First-principles data

1. tetragonal Mn3Ru3Sn2 in P4mm, tetragonal, on the lattice of Mn3Co3Sn2: r²SCAN magnetization M 1.19 Bohr magnetons per atom
2. tetragonal MnAgAl2 in P4/mmm, tetragonal, on the lattice of MnNiAl2: LDA magnetization M 0.27 Bohr magnetons per atom
3. tetragonal AgNi in P4/mmm, tetragonal: PBEsol magnetization M 0.14 Bohr magnetons per atom
4. rhombohedral Li2Mn3GaO8 in R-3m, rhombohedral, +2.25% shear strain between [11-20] and [0001]: r²SCAN magnetization M 0.57 Bohr magnetons per atom